{"formula": "baddeleyite (ZrO2)", "case": "Y_Zr-V_O associate, energetically preferred configuration in each charge state", "xc": "r²SCAN", "remark": "the supercell may bias an open shell's anisotropy; not checked against measurements", "P_min (q = 0), lowest principal value of the elastic dipole tensor Pij (P > 0 for expansion) [eV]": 3.6, "intermediate eigenvalue of the elastic dipole tensor in charge state 0 (positive for lattice expansion) [eV]": 4.0, "maximum eigenvalue of the elastic dipole tensor Pij for q = 0 (positive = expansive) [eV]": 7.7}
{"formula": "zinc-blende GaP", "case": "S_P-V_P associate, most stable configuration on the diffusion path", "xc": "HSE06", "remark": "a rival form or path lies close; not checked against measurements", "lowest eigenvalue of the elastic dipole tensor in charge state -2, with the Fermi level at the VBM (positive for lattice expansion) [eV]": -13.0, "median eigenvalue of Pij for q = -2 and EF = Ev (positive = lattice expansion) [eV]": 1.8, "maximum eigenvalue of the elastic dipole tensor Pij for q = -2 and EF = E_VBM (positive = expansive) [eV]": 3.7}
{"formula": "beta-Ga2O3", "case": "Be_Ga-Ti_Ga associate, energetically preferred configuration in each charge state", "xc": "DD-r2SCAN", "remark": "the supercell may bias an open shell's anisotropy; not checked against measurements", "lowest eigenvalue of the elastic dipole tensor in charge state +1, with the Fermi level at the VBM (positive for lattice expansion) [eV]": -7.9, "median eigenvalue of Pij for q = +1 and EF = Ev (positive = lattice expansion) [eV]": -7.0, "maximum eigenvalue of the elastic dipole tensor Pij for q = +1 and EF = E_VBM (positive = expansive) [eV]": -2.3}
{"formula": "BN", "sg": "F-43m", "case": "S on N's site next to Si on B's site, in its lowest form at each charge", "xc": "r²SCAN", "remark": "the pair may not be bound; not checked against measurements", "lowest eigenvalue of the elastic dipole tensor in charge state +2, with the Fermi level at the VBM (positive for lattice expansion) [eV]": 38.8, "median eigenvalue of Pij for q = +2 and EF = Ev (positive = lattice expansion) [eV]": 43.0, "maximum eigenvalue of the elastic dipole tensor Pij for q = +2 and EF = E_VBM (positive = expansive) [eV]": 43.0}